DFT results

otherwise clean GaN(11-20), reaction H2(g) + CH3* → H* + CH4(g) (exchange with a surface group; the molecule's H atom bonds to the surface group's C atom, and the rest of the molecule stays on the surface) at a surface Ga atom, a neighbouring N bears H, 1.14 nm² cell; r2SCAN+rVV10; Bader charge of the reacting Ga atom at the transition state 1.63 e; Bader charge of the reacting C atom at the transition state -0.48 e